Computed values

BaMg2As2 in Fddd
functional: PET-OMAD-S (machine-learned potential)
remark: without LO-TO splitting
top optical phonon: 309 cm⁻¹

MgO2 in Pa-3
functional: DFT (LDA)
Poisson's ratio (Hill average): 0.247
longitudinal speed of sound in a polycrystal: 8.999 km/s
transverse speed of sound in a polycrystal: 5.218 km/s
elastic Debye temperature: 826.5 K

ZrNb4 in C2/m, cell parameters taken from TiNb4
functional: PET-OMat-S (machine-learned potential)
lowest optical phonon at the zone centre (negative if imaginary): 89.01 cm⁻¹

Ag2SnGeTe4 in Fmm2
functional: DFT-PBEsol
volume: 31.4 Å³ per atom

Mn2InGe in I4mm
functional: DFT-r2SCAN
density of states within about 0.2 eV of the Fermi level: 0.455 states/eV per atom
mean Fermi velocity: 6.318 10⁵ m/s
spin polarisation near the Fermi level: -10.58 %
largest spin moment on one atom: 3.757 μB

W2SiP in P4mm
functional: r²SCAN-L
density of states within about 0.2 eV of the Fermi level: 0.283 states/eV per atom
mean Fermi velocity: 6.224 10⁵ m/s

Mg2ScPd3 in P4/mmm, +3% [110] uniaxial strain
functional: DFT-HSE06
remark: without LO-TO splitting
top optical phonon: 311 cm⁻¹

zinc-blende MgTe
functional: DFT-PBEsol
mean electronic relative permittivity: 5.605
long-wavelength refractive index (mean over directions): 2.368
birefringence (extraordinary less ordinary index): 0.000

Ir2Cu2Ni in C2/m
functional: DFT-PBEsol
remark: doubtful: it relaxed to a cell whose proportions differ from the given one's by over 8%
net moment: 0.03 μB per atom

Ti3Nb3W2Al4 in I4/mmm
functional: MACE-MPA-0 (machine-learned potential)
energy of formation: -0.24 eV per atom

ordered Ga0.4Al0.6P in R3m, under an applied pressure of 2 GPa
functional: TASK
calculated smallest direct gap: 3.062 eV

TiGeSi in Fdd2
functional: DFT-r2SCAN
electron-phonon coupling constant λ: 0.322
electrons' mean free path at 300 K: 10.99 nm

CuAuMnGeSe4 in I-4
functional: DFT-r2SCAN
remark: doubtful: the cell and its end members may not have kept one structure
energy of mixing from Cu2MnGeSe4 and Au2MnGeSe4 in the I-42m structure: -0.907 meV/atom

Mg4Sn3GeAs8 in P1
functional: DFT-PBEsol
calculated smallest direct gap: 0.593 eV

Au5Sn2 in P4/mmm
functional: DFT-r2SCAN
density of states within about 0.2 eV of the Fermi level: 0.271 states/eV per atom

Sr2AuO2Br in R-3m
functional: r²SCAN50
calculated smallest direct gap: 6.771 eV